Hg2ZnCdS4 [Cm] | GGA-PBEsol | atomic volume 23.6 Å^3/atom
Pd6SiSb2 [P-62m], (10-10) surface, 18.1 Å film | r2SCAN+SOC (remark: doubtful: it includes the strain energy of another functional's geometry) | surface formation energy 0.84 J/m²
scheelite-type SrMoO$_{4}$, tantalum at the molybdenum position (Ta$_{\mathrm{Mo}}$), 1 in 4 | MS-PBEl (remark: doubtful: it includes the strain energy of another functional's geometry) | substitutional energy 0.26 eV
Zr$_{3}$AlN, (110) thin film, about 10 Å thick, with In for the outermost Al | DFT-LDA | N(E) within ~0.2 eV of E$_{F}$ 0.849 states/eV per atom